DFT results

r²SCAN run on TiV2Mn2 (P4/nmm, #129) finished: volume per atom = 13.8 Å3/atom